Calculated properties

compound  space group  system  theory  remark  result
Heusler TiCo2Al  Fm-3m, No. 225  aluminum-site tungsten (W_Al), 1 in 8  PBEsol  -  DOS near EF (about ±0.4 eV) 0.671 states/eV per atom; spin polarisation in the vicinity of the Fermi level 33.07 %; net spin magnetisation per cell 10.74 Bohr magnetons; maximum local spin moment 0.789 Bohr magnetons
La1 N1 Rh2 Si2  I4/mmm, No. 139  -  HSE12s  -  DOS near EF (about ±0.2 eV) 0.274 states/eV per atom
Cd2 Mg1 O4 Zn1  Cm, No. 8  oxygen-site nitrogen (N_O) (site 6 of 8), 6.25% N  PBEsol  -  calculated energy gap between occupied and unoccupied states 0.074 eV
Pb8S4TeSe3  -  sheet  PBEsol  doubtful  conduction band minimum below the vacuum level 3.1 eV
tetragonal zircon BiVO4  I41/amd  Ni substituting for Bi, 1 in 8  r2SCAN  -  net spin magnetisation per cell 3 Bohr magnetons; maximum local spin moment 1.934 Bohr magnetons
Li2 O4 Se1  P4_122, No. 91  -  SOGGA  -  electron effective mass 0.77 m_e
Mg1 Sc1 Zr1  I4mm, No. 107  (100) surface, 8.0 Å film  LDA  -  electron work function 2.7 eV
stannite-type Cu2HgSnTe4  -  mercury-site thallium (Tl_Hg), 1 in 5  r2SCAN  -  calculated energy gap between occupied and unoccupied states 0.000 eV
Ag8 Pd1  I4/mmm, No. 139  (110) surface, 12.1 Å film  LDA  -  DOS near EF (about ±0.2 eV) 0.238 states/eV per atom
Ga1 Ni1 Ta1  I4mm, No. 107  (100) surface, 11.4 Å film  PBEsol  -  DOS near EF (about ±0.2 eV) 0.750 states/eV per atom
La1 Mg2 Zn2  I4/mmm, No. 139  (100) surface, 6.5 Å film  r2SCAN+SOC  -  surface energy per unit area 1.0 J m-2
Ga4 Hf1 V2  I4/mmm, No. 139  (101) surface, 4.0 Å film  vdW-DF3-opt1  -  DOS near EF (about ±0.2 eV) 1.050 states/eV per atom
Mo1 Nb1 Se1 Te3  P3m1, No. 156  neutral molybdenum on the selenium site (Mo_Se), 24-atom cell  r2SCAN  -  DOS near EF (about ±0.4 eV) 0.220 states/eV per atom; net spin magnetisation per cell 0.000 Bohr magnetons; maximum local spin moment 0.000 Bohr magnetons
C4 Hf4 Zr1  I4/m, No. 87  carbon-site phosphorus (P_C), 1 in 16  r2SCAN  -  length of lattice vector a 7.450 Å; length of lattice vector c 4.655 Å; average nearest-neighbor distance at the 6-coordinate dopant site 2.462 Å; volume change per atom 2.253 %
InS  Pnnm  Mn substituting for In, 1 in 16  r2SCAN  -  net spin magnetisation per cell 4 Bohr magnetons; maximum local spin moment 4.106 Bohr magnetons
Sc10Sb3As3  P-62m  Ga substituting for As, 1 in 6  PET-MAD-S 1.6 (machine-learned potential)  -  substitution energy E_sub 1.1 eV
Ag2AlTe3  Cc  (010) surface, 13.3 Å film  HSE06  -  DOS near EF (about ±0.2 eV) 0.588 states/eV per atom
Nb2V3Fe  P63/mmc  -  PBEsol  without LO-TO splitting  maximum zone-center phonon frequency (no LO-TO splitting) 406 cm⁻¹
Y2LuScO6  P-6m2  N substituting for O (next to 3 Lu), 1 in 18  r2SCAN  -  substitution energy E_sub 5.3 eV
MgCu2TiS4  I-4  -  PBEsol  -  formation energy per atom -0.9 eV per atom
ordered Li3As0.5Sb0.5  P-6m2, No. 187  (11-20) surface, 11.2 Å film  mBEEF  -  IP 4.5 eV
B4 U1 W1  Cmmm, No. 65  neutral uranium on the tungsten site (U_W), 24-atom cell  rVV10  doubtful  net spin magnetisation per cell 2.386 Bohr magnetons
S7 Ta2 Te1 W2  P1, No. 1  neutral missing tantalum atom (v_Ta) (4-fold site), 24-atom cell, from the pure elements  PET-OMat-S (machine-learned potential)  doubtful: it includes the strain energy of another functional's geometry  E_form 4.4 eV
Al1 Rb1 S2  Ama2, No. 40  (110) surface, 10.5 Å film  HSE12+SOC  -  conduction band minimum below the vacuum level 2.4 eV
Pt6 Ti1 V1  P4/mmm, No. 123  vanadium-site tantalum (Ta_V), 1 in 4  PBEsol  -  DOS near EF (about ±0.4 eV) 0.781 states/eV per atom; spin polarisation in the vicinity of the Fermi level 52.25 %; net spin magnetisation per cell 5.054 Bohr magnetons; maximum local spin moment 1.589 Bohr magnetons
Zr6RuBi2  P31m  Sc substituting for Zr (13-fold site), 1 in 18  PBEsol  -  DOS near EF (about ±0.4 eV) 0.934 states/eV per atom
Mn1 Rh3 Zr4  P4/mmm, No. 123  (110) surface, 4.6 Å film  HSE06  doubtful  DOS near EF (about ±0.2 eV) 0.668 states/eV per atom
N2 Se2 Sr5  C2/m, No. 12  -  PBEsol  -  formation energy per atom -1.2 eV per atom
Cd1 Hg2 S2 Se1  C2, No. 5  selenium-site antimony (Sb_Se), 1 in 4  r2SCAN+D3(BJ)  -  length of lattice vector a 6.986 Å; length of lattice vector b 4.350 Å; length of lattice vector c 9.785 Å; average nearest-neighbor distance at the 2-coordinate dopant site 2.656 Å; volume change per atom 1.787 %
O8 Si1 Zr3  I-42m, No. 121  neutral missing zirconium atom (v_Zr) (4-fold site), 24-atom cell  M11  doubtful  calculated largest eigenvalue gap in the neighborhood of the Fermi level 7.914 eV
L12 NbRu3  -  ruthenium-site silicon (Si_Ru), 1 in 24  PBEsol  doubtful  substitution energy E_sub -1.4 eV
I2 Pd1 Se1  P-1, No. 2  (110) surface, 10.7 Å film  HSE06  -  IP 6.2 eV